Compound, System, Theory, Remark, Result
Cl-terminated Si0.75Ge0.25(001)-(2×1) at the in-plane lattice parameter of Si (−1.0% strain), "reaction H(g) + Cl* → HCl(g) (abstraction by a radical) at a surface Si atom, 2.36 nm² cell", r²SCAN+rVV10, not checked against measurements; one random arrangement of the alloy, "E_ads of the unreacted molecule (negative = bound) -0.07 eV; reaction energy ΔE, separated reactants → separated products -0.37 eV; energy of reaction from isolated reactants to adsorbed products, before any product desorbs -0.63 eV; desorption energy of the gas-phase product 0.26 eV"
α-quartz SiO2(0001) with 9.7 geminal OH groups per nm², "etch step (*O)2SiF(OH) + H2O(g) → (*O)SiF(OH)2 + *OH (H2O breaking the Si-O back bond), 1.44 nm² cell", rev-vdW-DF2//r²SCAN+rVV10, not checked against measurements, "adsorption energy E_ads prior to reaction, with negative values for exothermic adsorption -0.50 eV; E(product) − E(separated reactants) 0.00 eV; reaction energy relative to the separated reactants, at the most favorable site found -0.12 eV"
clean (10-10) face of GaN in which one scandium atom occupies the nearest like surface site sharing no bond with the reaction site, "reaction NH3(g) → NH2* + H* (dissociative adsorption; NH2 goes to the Ga atom and H to the N atom) at two bonded surface atoms (bare Ga and bare N), 1.32 nm² cell", ωB97M-V//r²SCAN+rVV10, not checked against measurements; the adsorbed state is at another site, E_ads of the unreacted molecule (negative = bound) -1.57 eV
"hydroxylated rutile SnO2(110), with 4.7 terminal OH and 4.7 bridging OH per nm²", "reaction O-H* + SnI4 → O-SnI3* + HI (first ligand exchange), 1.29 nm² cell", rev-vdW-DF2//r²SCAN+rVV10, not checked against measurements; sensitive to the slab's thickness, E_ads of the unreacted molecule (negative = bound) -0.54 eV
clean GaAs(001)-c(4×4)α, "reaction CBr4(g) → CBr3* + Br* (dissociative adsorption; CBr3 goes to the As atom and Br to the Ga atom) at the two atoms of one dimer (bare Ga and bare As), the dimer is the middle one of its block, 1.28 nm² cell", r²SCAN+rVV10, not checked against measurements, E_ads of the unreacted molecule (negative = bound) -0.83 eV; energy of the product relative to the separated reactants -2.10 eV
"Si(100)-(2×1), with one NH2 and one H on each dimer, and every NH2 on the same side of the row", "etch step (*Si)2(*SiH)Si(NH2) + HF(g) → (*Si)2(*SiH)SiF + NH3(g) (HF replacing NH2), 1.18 nm² cell", rev-vdW-DF2//r²SCAN+rVV10, not checked against measurements, adsorption energy ΔE_ads of the unreacted species (more negative = more strongly bound) -0.77 eV; overall reaction energy (isolated reactants to isolated products) -0.79 eV; ΔE_rxn from isolated reactants to adsorbed products (before desorption) -1.12 eV; desorption energy E_des of the volatile product 0.33 eV
bare (0001) face of alpha-phase Al2O3, "ligand transfer O* + NbF5 → O-NbF4* + F*, which hands F to a top Al atom (originally bonded to 3 O), 1.37 nm² cell", r²SCAN+rVV10, not checked against measurements, "adsorption energy E_ads prior to reaction, with negative values for exothermic adsorption -4.57 eV; E(product) − E(separated reactants) -4.56 eV"
bare (100) facet of TiC, "etch step HF(g) → F (on 1 Ti) + H (on 1 C) (HF breaking its H-F bond), 1.21 nm² cell", RPBE//r²SCAN+rVV10, not checked against measurements, "adsorption energy E_ads prior to reaction, with negative values for exothermic adsorption -0.15 eV; E(product) − E(separated reactants) -0.74 eV"
amorphous Si3N4 with 4.3 NH2 and 4.3 NH per nm², "reaction N-H* + SiMe3(NMe2) → N-SiMe3* + HNMe2 (first ligand exchange), 1.16 nm² cell", RPBE//r²SCAN+rVV10, not checked against measurements; one patch of a glass that a learned potential made, "E_ads of the unreacted molecule (negative = bound) 0.33 eV; reaction energy from separated reactants to separated products, best site found -0.05 eV"
"Mo(110) surface, no adsorbates or surface termination groups", "reaction N2H4 → NH2* + NH2* (dissociative adsorption), 1.12 nm² cell", r²SCAN+rVV10, not checked against measurements, "E_ads of the unreacted molecule (negative = bound) -1.89 eV; energy of the product relative to the separated reactants -4.61 eV; reaction energy relative to the separated reactants, product at the best site found -4.68 eV"
bare amorphous InGaZnO4, "reaction Ta(NMe2)5 → Ta(NMe2)4* + NMe2* (dissociative adsorption), 1.16 nm² cell", rev-vdW-DF2//r²SCAN+rVV10, not checked against measurements; one patch of a glass that a learned potential made, E_ads of the unreacted molecule (negative = bound) -2.43 eV
amorphous AlOF, "ligand transfer F* + AlCl(CH3)2 → Cl* + AlF(CH3)2, which hands Cl to a top Al atom (originally bonded to 4 F and 2 O), 1.39 nm² cell", r²SCAN+rVV10, not checked against measurements; one site of one small amorphous model; the starting site has a lower form, "adsorption energy E_ads prior to reaction, with negative values for exothermic adsorption -1.72 eV; overall reaction energy, separated reactants to separated products 0.25 eV; energy of reaction from the isolated reactants to the adsorbed products, without desorption -1.99 eV; desorption energy of the volatile product 2.23 eV; ΔE (separated reactants → separated products, most stable surface structure found) 0.12 eV"
GaP(110) (clean surface), "reaction Ga(CH3)3(g) → Ga(CH3)2* + CH3* (dissociative adsorption; Ga(CH3)2 goes to the P atom and CH3 to the Ga atom) at two bonded surface atoms (bare Ga and bare P), 1.25 nm² cell", RPBE//r²SCAN+rVV10, not checked against measurements, binding energy of the reactant to the surface (negative if bound) 0.15 eV; energy of reaction from isolated reactants to product -0.38 eV
α-AlF3(01-12) at its fivefold site, "ligand transfer F* + Al(CH3)3 → CH3* + AlF(CH3)2, which hands CH3 to a top Al atom (originally bonded to 5 F), 1.92 nm² cell", r²SCAN+rVV10, not checked against measurements, "adsorption energy E_ads prior to reaction, with negative values for exothermic adsorption -1.95 eV; overall reaction energy, separated reactants to separated products 0.71 eV"
HfF4(100) plus one HfF4 unit, "ligand transfer F* + BCl3 → Cl* + BFCl2, which hands Cl to the added Hf atom (originally bonded to 6 F), 1.52 nm² cell", HSE06-D3(BJ)//r²SCAN+rVV10, not checked against measurements, "adsorption energy E_ads prior to reaction, with negative values for exothermic adsorption -0.83 eV; overall reaction energy, separated reactants to separated products -0.36 eV; energy of reaction from the isolated reactants to the adsorbed products, without desorption -0.65 eV; desorption energy of the volatile product 0.29 eV"
"otherwise H-covered Si(001)-2×1, with one Ga atom just under the site", "reaction B2H6(g) → BH3* + BH3(g) (dissociative adsorption) at the two atoms of one dimer (bare Si and bare Si), 2.36 nm² cell", rev-vdW-DF2//r²SCAN+rVV10, not checked against measurements, "E_ads of the unreacted molecule (negative = bound) -0.26 eV; reaction energy ΔE, separated reactants → separated products 1.11 eV; reaction energy from separated reactants to separated products, best site found 0.37 eV"
2×1 reconstruction of the clean Si(001) surface, "reaction PH3(g) → PH2* + H* (dissociative adsorption; PH2 goes to the Si atom and H to the C atom) at the two atoms of one dimer (bare Si and bare C), 2.36 nm² cell", rev-vdW-DF2//r²SCAN+rVV10, not checked against measurements; the adsorbed state is at another site, E_ads of the unreacted molecule (negative = bound) -1.13 eV
otherwise H-covered diamond(001)-2×1, "reaction C2H4(g) → C2H4* (addition to dangling bonds; one C atom bonds to the bare site) at a bare C atom, a neighbouring C bears H, 1.01 nm² cell", ωB97M-V//r²SCAN+rVV10, not checked against measurements, E_ads of the unreacted molecule (negative = bound) -0.21 eV; energy of the product relative to the separated reactants -1.19 eV
"GaN(0001), with three F for every four top Ga atoms", "etch step *GaF + HF(g) → *GaF-F + H (on 1 N) (HF splitting its H-F bond), at a site where one N atom starts bonded to Ga at 1.95, Ga at 1.95, Ga at 1.95, Ga at 1.97 Å, 1.05 nm² cell", HSE06-D3(BJ)//r²SCAN+rVV10, not checked against measurements; the polar slab has an unscreened field, "adsorption energy E_ads prior to reaction, with negative values for exothermic adsorption -1.03 eV; E(product) − E(separated reactants) -0.34 eV"
"Si0.5Ge0.5 (100) (2x1, H termination, 1 H/dimer atom)", "reaction Si-H* + ZnEt2 → Si-ZnEt* + C2H6 (ligand exchange on a hydrogen-ended surface), 1.22 nm² cell", r²SCAN+rVV10, not checked against measurements; one random arrangement of the alloy, "E_ads of the unreacted molecule (negative = bound) -0.55 eV; reaction energy ΔE, separated reactants → separated products -1.10 eV; energy of reaction from isolated reactants to adsorbed products, before any product desorbs -1.36 eV; desorption energy of the gas-phase product 0.26 eV"
"AlN(0001) 2×2 (N adatoms, H-covered)", "reaction AlCl3(g) + H* → AlCl2* + HCl(g) (exchange with a surface group; the molecule's Cl atom bonds to the surface group's H atom, and the rest of the molecule stays on the surface) at a surface N adatom, 1.00 nm² cell", r²SCAN+rVV10, not checked against measurements, "E_ads of the unreacted molecule (negative = bound) -2.00 eV; reaction energy ΔE, separated reactants → separated products 0.08 eV"
"m-WO3(001), clean surface", "etch step HCl(g) → Cl (on 1 W) + H (on 1 O) (HCl splitting its H-Cl bond, starting over W and O), 1.08 nm² cell", rev-vdW-DF2//r²SCAN+rVV10, not checked against measurements, "adsorption energy E_ads prior to reaction, with negative values for exothermic adsorption -0.53 eV; E(product) − E(separated reactants) -0.53 eV"
"m-HfO2(-111), clean surface", "etch step *Hf + *OH + HCl(g) → *Hf-Cl + H2O(g) (HCl turning OH into H2O; once the site has reacted with 1 HCl), 1.31 nm² cell", r²SCAN+rVV10, not checked against measurements, "adsorption energy E_ads prior to reaction, with negative values for exothermic adsorption -0.56 eV; energy of reaction from the isolated reactants to the adsorbed products, without desorption -0.90 eV"
2×1 reconstruction of the clean Ge(001) surface, "reaction Ge2H6(g) → Ge2H5* + H* (dissociative adsorption) at neighbouring atoms of two dimers in one row (bare Ge and bare Ge), 2.56 nm² cell", RPBE//r²SCAN+rVV10, not checked against measurements, E_ads of the unreacted molecule (negative = bound) 0.20 eV; energy of the product relative to the separated reactants -0.71 eV